compound; symmetry; system; method; remark; ⁹¹Zr isotropic hyperfine coupling constant [MHz]
monoclinic ZrO2; P21/c; C on O's site next to Si on Zr's site, charge +3, spin 1/2, on the O site with 3 Zr at a mean 2.09 Å, about C1 symmetry, nucleus: Zr with 6 O at 2.02 to 2.26 Å and 1 C at 2.73 Å, 2.73 Å from the atom with the most spin; PBEsol on HSE06 geometries; "the isotropic part is numerically unsure by about 3 MHz; the isotropic part lacks core polarization"; 12.6